a-Ge0.44Te0.5Se0.06 was studied in r²SCAN+rVV10 (remark: a learned potential made the glass; its conductivities tend to be high), where its Cahill-Pohl minimum thermal conductivity at 300 K equals 0.30 W m⁻¹ K⁻¹, its high-temperature k_min from the Cahill model equals 0.31 W m⁻¹ K⁻¹, its longitudinal sound velocity vl equals 2.53 km/s and its transverse speed of sound equals 1.41 km/s.
a-Ti0.73Al0.27O1.865 was studied in r²SCAN+rVV10 (remark: a learned potential made the glass), where its Cahill-Pohl minimum thermal conductivity at 300 K equals 1.3 W m⁻¹ K⁻¹, its high-temperature k_min from the Cahill model equals 1.6 W m⁻¹ K⁻¹, its longitudinal sound velocity vl equals 6.76 km/s and its transverse speed of sound equals 3.65 km/s.
Within r²SCAN+rVV10, a-Ge0.59Ta0.31Zr0.05Te0.05O2.155 (remark: a learned potential made the glass) is found to have a Cahill-Pohl minimum thermal conductivity at 300 K of 0.73 W m⁻¹ K⁻¹, a high-temperature k_min from the Cahill model of 0.78 W m⁻¹ K⁻¹, a longitudinal sound velocity vl of 3.85 km/s and a transverse speed of sound of 2.21 km/s.
a-HfAlSiOxNy (Hf:Al:Si = 41:39:20, O:N = 55:45) was studied in r²SCAN+rVV10 (remark: a learned potential made the glass), where its Cahill-Pohl minimum thermal conductivity at 300 K equals 1.1 W m⁻¹ K⁻¹, its high-temperature k_min from the Cahill model equals 1.3 W m⁻¹ K⁻¹, its longitudinal sound velocity vl equals 5.97 km/s and its transverse speed of sound equals 3.22 km/s.
a-Ta0.31Ge0.3Si0.24Nb0.15O2.23 was studied in r²SCAN+rVV10 (remark: a learned potential made the glass; the cells have voids), where its Cahill-Pohl minimum thermal conductivity at 300 K equals 0.74 W m⁻¹ K⁻¹, its high-temperature k_min from the Cahill model equals 0.79 W m⁻¹ K⁻¹, its longitudinal sound velocity vl equals 4.00 km/s and its transverse speed of sound equals 2.34 km/s.
Within r²SCAN+rVV10, a-AlSiOxNy (Al:Si = 65:35, O:N = 82:18) (remark: a learned potential made the glass) is found to have a Cahill-Pohl minimum thermal conductivity at 300 K of 1.4 W m⁻¹ K⁻¹, a high-temperature k_min from the Cahill model of 1.9 W m⁻¹ K⁻¹, a longitudinal sound velocity vl of 7.88 km/s and a transverse speed of sound of 4.43 km/s.
a-Hf0.42La0.31Al0.15Zr0.12O1.77 was studied in r²SCAN+rVV10 (remark: a learned potential made the glass), where its Cahill-Pohl minimum thermal conductivity at 300 K equals 0.87 W m⁻¹ K⁻¹, its high-temperature k_min from the Cahill model equals 0.96 W m⁻¹ K⁻¹, its longitudinal sound velocity vl equals 4.78 km/s and its transverse speed of sound equals 2.50 km/s.
amorphous Ge38In9Se53 was studied in r²SCAN+rVV10 (remark: a learned potential made the glass; its conductivities tend to be high), where its Cahill-Pohl minimum thermal conductivity at 300 K equals 0.36 W m⁻¹ K⁻¹, its high-temperature k_min from the Cahill model equals 0.37 W m⁻¹ K⁻¹, its longitudinal sound velocity vl equals 2.85 km/s and its transverse speed of sound equals 1.54 km/s.